Calculated properties

Zn5S3Te2 (C2); DFT (PBEsol); ε<sub>s</sub> 10.5
trigonal In<sub>3</sub>Sc<sub>2</sub>GaN<sub>6</sub> (P3m1, No. 156); DFT (PBEsol); ε<sub>s</sub> 47.4
rhombohedral YLiSSe (R3m, No. 160); r2SCAN meta-GGA; ε<sub>s</sub> 18.4
hexagonal lanthanum(III) oxide (P-3m1, No. 164), +1.5% uniaxial strain along [1-100]; DFT (PBEsol); ε<sub>s</sub> 27.0; vs experiment: unstrained La2O3 (P-3m1): static permittivity 30 (approximate value)
cubic RuMg<sub>2</sub>H<sub>6</sub> (Fm-3m, No. 225); DFT (PBEsol); ε<sub>s</sub> 17.1
monoclinic Ra<sub>2</sub>AsPH<sub>2</sub> (Pm, No. 6); r2SCAN meta-GGA (remark: doubtful); ε<sub>s</sub> 13.9
triclinic YLaO<sub>4</sub> (P1, No. 1), +1.5% biaxial strain in the (010) plane; DFT (PBEsol); ε<sub>s</sub> 15.9
monoclinic SnIn<sub>4</sub>O<sub>8</sub> (C2/m, No. 12); r2SCAN meta-GGA; ε<sub>s</sub> 10.3
tetragonal ordered Rb<sub>0.5</sub>K<sub>0.5</sub>HCl<sub>2</sub> (I422, No. 97); DFT (PBEsol); ε<sub>s</sub> 8.0
SrTiF6 (R-3m); DFT (PBEsol); ε<sub>s</sub> 20.9
tetragonal magnesium iodide (I-42d, No. 122); DFT (PBEsol); ε<sub>s</sub> 5.3
hexagonal zinc(II) sulfide, +0.75% shear strain between [0001] and [1-100]; DFT (PBEsol); ε<sub>s</sub> 8.8; vs experiment: unstrained ZnS (phase not stated): static permittivity 8.3 (bulk value)
monoclinic HgSr<sub>2</sub>O<sub>2</sub>Cl<sub>2</sub> (C2/m, No. 12), +0.5% biaxial strain in the (001) plane; DFT (PBEsol); ε<sub>s</sub> 14.3
orthorhombic SnSrO<sub>2</sub> (Pmmn, No. 59); r2SCAN meta-GGA; ε<sub>s</sub> 8.4
N2H8AtCl (F-43m), at 3 GPa; DFT (PBEsol); ε<sub>s</sub> 7.9
tetragonal Al<sub>2</sub>AuLiS<sub>4</sub> (I-4, No. 82); DFT (PBEsol); ε<sub>s</sub> 8.8
rhombohedral Hf<sub>2</sub>BiNaO<sub>6</sub> (R3, No. 146), +1% uniaxial strain along [11-20]; r2SCAN meta-GGA; ε<sub>s</sub> 31.9
trigonal silver aluminum diselenide (P3m1, No. 156), on the lattice of AgAlS2; r2SCAN+D3(BJ); ε<sub>s</sub> 12.5
tetragonal ScSF (P4/nmm, No. 129), on the lattice of YSF; DFT (PBEsol) (remark: doubtful); ε<sub>s</sub> 71.4
orthorhombic CaBa<sub>2</sub>F<sub>6</sub> (Immm, No. 71); DFT (PBEsol); ε<sub>s</sub> 10.1
tetragonal K<sub>2</sub>SCl<sub>4</sub>Br<sub>2</sub> (I4/m, No. 87); r2SCAN meta-GGA; ε<sub>s</sub> 9.1
CdInGaSe2Te2 (C2), at 4 GPa; r2SCAN meta-GGA; ε<sub>s</sub> 10.8
tetragonal LiBSe<sub>2</sub> (I-42d, No. 122); r2SCAN meta-GGA; ε<sub>s</sub> 7.9
triclinic ordered Mg<sub>0.75</sub>Zn<sub>0.25</sub>SiAs<sub>2</sub> (P1, No. 1); r2SCAN meta-GGA; ε<sub>s</sub> 11.2
rhombohedral ordered Mg<sub>0.2</sub>Zn<sub>0.8</sub>S<sub>0.6</sub>Se<sub>0.4</sub> (R3m, No. 160), +2.4% uniaxial strain along [1-100]; DFT (PBEsol); ε<sub>s</sub> 9.2
tetragonal La<sub>2</sub>GeMoO<sub>8</sub> (I-4, No. 82), +2.4% biaxial strain in the (001) plane, other dimensions held; DFT (PBEsol); ε<sub>s</sub> 18.9
rhombohedral ordered Mg<sub>0.4</sub>Cd<sub>0.6</sub>S (R3m, No. 160); DFT (PBEsol); ε<sub>s</sub> 8.3
monoclinic Rb<sub>2</sub>H<sub>2</sub>S (C2/c, No. 15), on the lattice of K2H2S; r2SCAN meta-GGA; ε<sub>s</sub> 5.7
rhombohedral CdPbNa<sub>2</sub>Cl<sub>6</sub> (R3, No. 146); r2SCAN meta-GGA; ε<sub>s</sub> 9.9
hexagonal TaNaO<sub>2</sub> (P6<sub>3</sub>/mmc, No. 194); r2SCAN meta-GGA; ε<sub>s</sub> 10.2
cubic ordered BaTe<sub>0.75</sub>Se<sub>0.25</sub> (Pm-3m, No. 221), on the lattice of Ba4PoTe3; r2SCAN+D3(BJ); ε<sub>s</sub> 16.4
tetragonal ordered Cs<sub>0.5</sub>Rb<sub>0.5</sub>NaSe<sub>0.5</sub>Te<sub>0.5</sub> (P4mm, No. 99); r2SCAN meta-GGA; ε<sub>s</sub> 8.1